Computed values

wurtzite indium monoarsenide [P63mc] by LDA -> density 5.772 g/cm³, mean distance to the nearest neighbour 2.606 Å, lattice constant a 4.248 Å, lattice constant c 6.986 Å, mean distance from the As site to its 4 nearest neighbours 2.608 Å; vs measured: a = 4.274 Å (wurtzite); InAs (sphalerite, F-43m): density = 5.71 g/cm³
trigonal Na6OS5 [P31m], ε_biax = -1% in the (0001) plane by PBE (remark: doubtful) -> mean electronic relative permittivity 3.643, long-wavelength refractive index (mean over directions) 1.909